orthorhombic NbTl3O4 in Imm2, lead dopant on a thallium site (Pb(Tl)) (3-fold site), 1 in every 12 substituted
functional: GGA-PBEsol
theoretical width of the largest electronic gap close to E_F: 2.230 eV
theoretical HOMO-LUMO energy gap ΔE_HL: 0.000 eV

TiNbZn2 in P4/mmm, neutral N interstitial, 32-atom cell
functional: r2SCAN+SOC
DOS near E_F (about ±0.4 eV): 0.586 states/eV per atom

orthorhombic Hg4CdSTe4 in Imm2, (100) surface, 9.0 Å slab
functional: r²SCAN
⟨d_NN⟩: 2.685 Å
slab thickness between the outermost nuclei: 7.579 Å
separation of the closest pair of atoms: 2.496 Å

AlGaGe2S6 in P312
functional: BEEF-vdW
electron band mass: 0.24 m0

R-Nb2O5 in C2/m
functional: r2SCAN+D3(BJ)
remark: doubtful: it includes the strain energy of another functional's geometry
formation energy per atom: -2.87 eV/atom
expt.: Nb2O5 (phase not stated): formation enthalpy -2.87 eV/atom (298 K)

rhombohedral InAgSe2 in R-3m, bismuth dopant on a selenium site (Bi(Se)), dopant: Bi, 3.85%
functional: HSE
DOS near E_F (about ±0.4 eV): 0.210 states/eV per atom

Ba3Mg4La in P4/mmm, (110) surface, 14.6 Å film
functional: r²SCAN
γ_surf: 0.52 J/m²

AuAg in P-3m1, (10-11) surface, 9.6 Å film
functional: r²SCAN
⟨d_NN⟩: 2.851 Å
slab thickness between the outermost nuclei: 8.433 Å
separation of the closest pair of atoms: 2.835 Å

tetragonal Pd2YSi2 in I4/mmm, (100) surface, 12.3 Å slab
functional: HSE
DOS near E_F (about ±0.2 eV): 0.520 states/eV per atom

rhombohedral SnBaF6 in R-3m
functional: mBEEF
V/N: 15.6 Å³ per atom

WSSe in Pmma, sheet, 2 layers
functional: r²SCAN
hole conductivity effective mass (directional harmonic mean): 1.089 m0

BiLu2O2, film, in (101) orientation,, thickness t ≈ 7 Å (ordered-cell indices), Sc substitution at the outermost Lu sites
functional: HSE12+SOC
theoretical energy band gap: 0.00 eV